Computed values

When an oxygen interstitial in monoclinic ZrO₂ (net spin 1 μB at charge +1 and 0 μB at charge 0) is calculated with DD-r2SCAN + one-dimensional multiphonon theory with HSE06 coupling (remark: one charge is never the lowest (negative U); one vibration describes it poorly; the host also self-traps holes; from an extrapolated curve; such values missed their lab check badly, and real capture can be far faster), the hole capture cross section by direct multiphonon emission at 300 K for the defect in charge state 0 is 4.4e-15 cm². When the carbon–vacancy complex (C(Si)–V(N)) in β-Si₃N₄ (on the N site with 3 Si neighbours at a mean 1.74 Å, net spin 0 μB at charge -1 and 1 μB at charge -2, in a metastable form at charge -1) is calculated with DD-r2SCAN + one-dimensional multiphonon theory with HSE06 coupling (remark: depends on where the coupling is taken; such values missed their lab check badly, and real capture can be far faster), the direct multiphonon electron capture cross-section at 300 K, charge state -1 is 4.2e-23 cm². We ran DD-r2SCAN + one-dimensional multiphonon theory with HSE06 coupling on germanium at the aluminum position in α-Al₂O₃ (net spin 0 μB at charge -1 and 1 μB at charge -2) (remark: one charge is never the lowest (negative U); other routes probably dominate; such values missed their lab check badly, and real capture can be far faster) and found that its direct multiphonon electron capture cross-section at 300 K, charge state -1 is 2.4e-20 cm². We ran HSE06 + one-dimensional multiphonon theory on the calcium–vacancy complex (Ca(Ga)–V(Ga)) in alpha-GaN (net spin 2 μB at charge -2 and 1 μB at charge -3) (remark: one charge is never the lowest (negative U); the pair isn't bound at some charges; from an extrapolated curve; other routes probably dominate; such values missed their lab check badly, and real capture can be far faster) and found that its hole capture cross section by direct multiphonon emission at 300 K for the defect in charge state -3 is 1.4e-23 cm², its hole capture cross section by direct multiphonon emission at 150 K for the defect in charge state -3 is 6.4e-24 cm², its hole capture cross section by direct multiphonon emission at 450 K for the defect in charge state -3 is 6.8e-23 cm², its hole capture coefficient C_p at 300 K by direct multiphonon capture, initial charge state -3 is 1.4e-16 cm³/s and its E_a of the hole-capture cross-section σ_p(T) around 300 K (initial charge state q = -3) is 0.07 eV. We ran HSE06 + one-dimensional multiphonon theory on silver at the tin position in tetragonal rutile SnO₂ (net spin 1 μB at charge 0 and 2 μB at charge -1) (remark: from an extrapolated curve; other routes probably dominate; such values missed their lab check badly, and real capture can be far faster) and found that its hole capture cross section by direct multiphonon emission at 300 K for the defect in charge state -1 is 1.2e-19 cm², its hole capture cross section by direct multiphonon emission at 150 K for the defect in charge state -1 is 1.5e-19 cm², its hole capture cross section by direct multiphonon emission at 450 K for the defect in charge state -1 is 1.4e-19 cm², its hole capture coefficient C_p at 300 K by direct multiphonon capture, initial charge state -1 is 1.2e-12 cm³/s and its E_a of the hole-capture cross-section σ_p(T) around 300 K (initial charge state q = -1) is 0.00 eV. We ran HISS + one-dimensional multiphonon theory with HSE06 coupling on a silicon interstitial in diamond cubic Si [Fd3̄m] (net spin 1 μB at charge +1 and 0 μB at charge 0, in a metastable form at charge 0) (remark: one charge is never the lowest (negative U); one vibration describes it poorly; from an extrapolated curve; such values missed their lab check badly, and real capture can be far faster) and found that its direct multiphonon electron capture cross-section at 300 K, charge state +1 is 6.5e-15 cm² and its hole capture cross section by direct multiphonon emission at 300 K for the defect in charge state 0 is 6.8e-17 cm². We ran r2SCAN + one-dimensional multiphonon theory with HSE06 coupling on C on Si's site next to F on O's site in alpha-quartz SiO2 [P3221] (net spin 0 μB at charge +1 and 1 μB at charge 0, in a metastable form at charge 0) (remark: the carrier changes its orbital on the way; from an extrapolated curve; other routes probably dominate; near or past the s-wave limit, so it only shows fast capture; such values missed their lab check badly, and real capture can be far faster) and found that its direct multiphonon electron capture cross-section at 300 K, charge state +1 is 1.1e-13 cm². When the scandium–vacancy complex (Sc(Hf)–V(O)) in monoclinic HfO₂ [P2₁/c] (on the O site with 3 Hf neighbours at a mean 2.08 Å, net spin 1 μB at charge 0 and 0 μB at charge -1, in a metastable form at charge -1) is calculated with HSE06 + one-dimensional multiphonon theory (remark: other routes probably dominate; such values missed their lab check badly, and real capture can be far faster), the direct multiphonon electron capture cross-section at 300 K, charge state 0 is 3.5e-17 cm², the direct multiphonon electron capture cross-section at 150 K, charge state 0 is 4.8e-17 cm², the direct multiphonon electron capture cross-section at 450 K, charge state 0 is 2.8e-17 cm², the nonradiative electron capture coefficient at 300 K, direct multiphonon emission, for a center initially in charge state 0 is 3.3e-10 cm³/s and the thermal activation energy of σ_n near 300 K, electron capture at q = 0 is -0.01 eV. We ran DD-r2SCAN + one-dimensional multiphonon theory with HSE06 coupling on silver at the aluminum position in 2H-AlN (net spin 2 μB at charge 0 and 1 μB at charge -1) (remark: from an extrapolated curve; other routes probably dominate; such values missed their lab check badly, and real capture can be far faster) and found that its hole capture cross section by direct multiphonon emission at 300 K for the defect in charge state -1 is 1.6e-24 cm². When the aluminum–lithium complex (Al(Zn)–Li(Zn)) in InGaZnO₄ [P2/m] (with its cations ordered, net spin 1 μB at charge +1 and 0 μB at charge 0) is calculated with DD-r2SCAN + one-dimensional multiphonon theory with HSE06 coupling (remark: other routes probably dominate; such values missed their lab check badly, and real capture can be far faster), the direct multiphonon electron capture cross-section at 300 K, charge state +1 is 1.4e-22 cm². We ran r2SCAN + one-dimensional multiphonon theory with HSE06 coupling on the vacancy–hydrogen complex (V(Ga)–Hᵢ) in β-Ga₂O₃ [C2/m] (on the Ga site with 4 O neighbours at a mean 1.84 Å, net spin 1 μB at charge -1 and 0 μB at charge -2, in a metastable form at charge -1) (remark: such values missed their lab check badly, and real capture can be far faster) and found that its direct multiphonon electron capture cross-section at 300 K, charge state -1 is 4.4e-20 cm². When the germanium–hydrogen complex (Ge(Si)–Hᵢ) in 4H-SiC (on the quasi-cubic site of Si, net spin 0 μB at charge +1 and 1 μB at charge 0, in a metastable form at charge +1) is calculated with HISS + one-dimensional multiphonon theory with HSE06 coupling (remark: one charge is never the lowest (negative U); one vibration describes it poorly; such values missed their lab check badly, and real capture can be far faster), the hole capture cross section by direct multiphonon emission at 300 K for the defect in charge state 0 is 2.4e-16 cm². We ran HSE06 + one-dimensional multiphonon theory on a gallium interstitial in zinc-blende GaP (net spin 1 μB at charge +2 and 0 μB at charge +1, in a metastable form at charge +1) (remark: other routes probably dominate; such values missed their lab check badly, and real capture can be far faster) and found that its hole capture cross section by direct multiphonon emission at 300 K for the defect in charge state +1 is 2.6e-23 cm², its hole capture cross section by direct multiphonon emission at 150 K for the defect in charge state +1 is 1.4e-24 cm², its hole capture cross section by direct multiphonon emission at 450 K for the defect in charge state +1 is 2.2e-22 cm², its hole capture coefficient C_p at 300 K by direct multiphonon capture, initial charge state +1 is 3.8e-16 cm³/s and its E_a of the hole-capture cross-section σ_p(T) around 300 K (initial charge state q = +1) is 0.13 eV. We ran r2SCAN + one-dimensional multiphonon theory with HSE06 coupling on manganese at the yttrium position in bixbyite Y₂O₃ (on the Y site with 6 O neighbours at a mean 2.28 Å, net spin 3 μB at charge +1 and 4 μB at charge 0) (remark: from an extrapolated curve; other routes probably dominate; depends on where the coupling is taken; such values missed their lab check badly, and real capture can be far faster) and found that its direct multiphonon electron capture cross-section at 300 K, charge state +1 is 4.4e-17 cm². When platinum at the zinc position in zincite (ZnO) (net spin 1 μB at charge +1 and 0 μB at charge 0) is calculated with HSE06 + one-dimensional multiphonon theory (remark: the spin is unsure; near or past the s-wave limit, so it only shows fast capture; such values missed their lab check badly, and real capture can be far faster), the direct multiphonon electron capture cross-section at 300 K, charge state +1 is 9e-14 cm², the direct multiphonon electron capture cross-section at 150 K, charge state +1 is 1.5e-13 cm², the direct multiphonon electron capture cross-section at 450 K, charge state +1 is 6.5e-14 cm², the nonradiative electron capture coefficient at 300 K, direct multiphonon emission, for a center initially in charge state +1 is 2.1e-06 cm³/s and the thermal activation energy of σ_n near 300 K, electron capture at q = +1 is -0.02 eV. We ran HSE06 + one-dimensional multiphonon theory on antimony at the silicon position in sinoite (Si₂N₂O) (net spin 1 μB at charge 0 and 0 μB at charge -1) (remark: from an extrapolated curve; other routes probably dominate; such values missed their lab check badly, and real capture can be far faster) and found that its hole capture cross section by direct multiphonon emission at 300 K for the defect in charge state -1 is 5.3e-20 cm², its hole capture cross section by direct multiphonon emission at 150 K for the defect in charge state -1 is 2e-20 cm², its hole capture cross section by direct multiphonon emission at 450 K for the defect in charge state -1 is 2.1e-19 cm², its hole capture coefficient C_p at 300 K by direct multiphonon capture, initial charge state -1 is 4.1e-13 cm³/s and its E_a of the hole-capture cross-section σ_p(T) around 300 K (initial charge state q = -1) is 0.07 eV. We ran r2SCAN + one-dimensional multiphonon theory with HSE06 coupling on a vacancy of O next to a vacancy of O in HfZrO4 [Pc] (on the O site with 2 Hf + 1 Zr neighbours at a mean 2.11 Å and the O site with 2 Hf + 2 Zr neighbours at a mean 2.19 Å, net spin 1 μB at charge +3 and 0 μB at charge +2, in a metastable form at charge +3) (remark: one charge is never the lowest (negative U); the pair isn't bound at some charges; other routes probably dominate; such values missed their lab check badly, and real capture can be far faster) and found that its direct multiphonon electron capture cross-section at 300 K, charge state +3 is 1.2e-15 cm². We ran r2SCAN + one-dimensional multiphonon theory with HSE06 coupling on rhenium at the indium position in cubic InP [F4̄3m] (net spin 1 μB at charge +1 and 0 μB at charge 0) (remark: from an extrapolated curve; other routes probably dominate; such values missed their lab check badly, and real capture can be far faster) and found that its hole capture cross section by direct multiphonon emission at 300 K for the defect in charge state 0 is 6.2e-21 cm². When bismuth at the hafnium position in HfSiO₄ [I4₁/amd] (net spin 0 μB at charge +1 and 1 μB at charge 0) is calculated with HISS + one-dimensional multiphonon theory with HSE06 coupling (remark: other routes probably dominate; depends on where the coupling is taken; such values missed their lab check badly, and real capture can be far faster), the hole capture cross section by direct multiphonon emission at 300 K for the defect in charge state 0 is 1.2e-21 cm². When Y on Zr's site in ZrSiO4 [I41/amd] (net spin 1 μB at charge 0 and 0 μB at charge -1) is calculated with HISS + one-dimensional multiphonon theory with HSE06 coupling (remark: the carrier changes its orbital on the way; from an extrapolated curve; other routes probably dominate; near or past the s-wave limit, so it only shows fast capture; such values missed their lab check badly, and real capture can be far faster), the hole capture cross section by direct multiphonon emission at 300 K for the defect in charge state -1 is 2e-14 cm². When osmium at the germanium position in argutite (GeO₂) (net spin 0 μB at charge +2 and 1 μB at charge +1) is calculated with r2SCAN + one-dimensional multiphonon theory with HSE06 coupling (remark: other routes probably dominate; such values missed their lab check badly, and real capture can be far faster), the hole capture cross section by direct multiphonon emission at 300 K for the defect in charge state +1 is 3.7e-24 cm². When copper at the silicon position in zinc-blende Si₀.₅Ge₀.₅ (an ordered alloy, net spin 1 μB at charge 0 and 0 μB at charge -1) is calculated with HISS + one-dimensional multiphonon theory with HSE06 coupling (remark: the spin is unsure; a lower electronic state was found; the carrier changes its orbital on the way; from an extrapolated curve; other routes probably dominate; such values missed their lab check badly, and real capture can be far faster), the hole capture cross section by direct multiphonon emission at 300 K for the defect in charge state -1 is 4e-17 cm². We ran DD-r2SCAN + one-dimensional multiphonon theory with HSE06 coupling on Hg on Ti's site in tetragonal SrTiO3 [I4/mcm] (net spin 0 μB at charge +2 and 1 μB at charge +1) (remark: one charge is never the lowest (negative U); depends on the cell's size; may include a distortion of the host itself; from an extrapolated curve; other routes probably dominate; such values missed their lab check badly, and real capture can be far faster) and found that its direct multiphonon electron capture cross-section at 300 K, charge state +2 is 3.9e-18 cm². We ran HISS + one-dimensional multiphonon theory with HSE06 coupling on the arsenic–hydrogen complex (As(Ga)–Hᵢ) in zinc-blende GaAs (net spin 1 μB at charge 0 and 0 μB at charge -1) (remark: one charge is never the lowest (negative U); such values missed their lab check badly, and real capture can be far faster) and found that its direct multiphonon electron capture cross-section at 300 K, charge state 0 is 1.1e-16 cm².